Computed values

At the r2SCAN meta-GGA level, PuTh3Sr4N8 (No. 166) shows a fully spin-polarised energy range at the top of the valence band of 0.50 eV and an opposite-spin conduction band edge above the CBM of 0.06 eV.
According to r²SCAN+U, V5MnMgO12 (No. 1) has a fully spin-polarised energy range at the top of the valence band of 2.59 eV and an opposite-spin conduction band edge above the CBM of 0.48 eV.
According to r²SCAN+U, NpY6O12 (No. 148) has a fully spin-polarised energy range at the top of the valence band of 0.01 eV and an opposite-spin conduction band edge above the CBM of 0.12 eV.
According to r²SCAN+U+rVV10, VCuK2Cl6 (No. 5) has a fully spin-polarised energy range at the top of the valence band of 0.18 eV and an opposite-spin conduction band edge above the CBM of 1.56 eV.